Computed values

We ran DFT (PBEsol) on Ca2Ni6P5 in I4/mmm, #139 (+1.5% uniaxial strain along [001]) and found that its average volume per atom is 13.4 A^3/atom.
When Ca2Br3Cl in Pm, #6 is calculated with revTPSS (remark: doubtful), the directional harmonic mean hole mass ⟨1/m_h*⟩⁻¹ is 1.521 m_e.
When DyRh3C in Pm-3m, #221 is calculated with revPBE+U, the average DOS within approximately ±0.2 eV of the Fermi level is 1.752 states/eV per atom, the spin polarization near the Fermi level is -87.80 % and the largest local magnetic moment (spin contribution) is 4.914 Bohr magnetons.
When In2GaN2As in Imm2, #44 is calculated with MACE-MPA-0 (machine-learned potential), the B_0 is 91 GPa.
We ran rev-vdW-DF2 on TiPt4Te6Se4 in P3m1, #156 (remark: doubtful) and found that its unit cell dimension c is 26.89 Å.
When an atomically thin sheet of Mo2SSe3 (-0.8% biaxial strain in its plane) is calculated with optB86b-vdW, the directional harmonic mean hole mass ⟨1/m_h*⟩⁻¹ is 0.646 m_e.
When LiTl2Bi3Se6 in C2/m, #12 (-1.5% biaxial strain in the (010) plane) is calculated with DFT (PBE), the unit cell dimension a is 14.51 Å, the unit-cell edge length b is 4.308 Å, the unit cell dimension c is 12.18 Å, the ρ is 7.422 g/cc, the mean nearest-neighbor separation is 2.964 Å and the shortest Tl nearest-neighbour distance is 3.154 Å.
When Ge7Si in P3m1 (+3% biaxial strain in the (0001) plane, other dimensions held) is calculated with Tersoff (force field) (remark: without LO-TO splitting), the highest optical phonon frequency at Γ is 402 cm⁻¹.
We ran SevenNet-0 (machine-learned potential) on Au3Ag2In2Sn2 in Imm2, #44 and found that its formation energy per atom is -0.14 eV atom⁻¹.
We ran MACE-MPA-0 (machine-learned potential) on ZrTiN2 in R-3m, #166 and found that its relative energy E_rel (reference: P3m1 structure) is 8.52 meV atom⁻¹.
We ran DFT (PBE) on Fe2CoPdNi4 in C2/m (-0.75% uniaxial strain along [010]) and found that its unit cell dimension a is 7.169 Å, its unit-cell edge length b is 7.139 Å, its unit cell dimension c is 5.124 Å, its ρ is 9.054 g/cc, its mean nearest-neighbor separation is 2.529 Å and its shortest Pd nearest-neighbour distance is 2.529 Å.
When Pb2HfTiO6 in Pmm2 (-1% biaxial strain in the (100) plane) is calculated with DFT (PBEsol), the elastic strain energy is 2.321 meV atom⁻¹ and the avg. in-plane stress (+ = tension) is -2.559 GPa.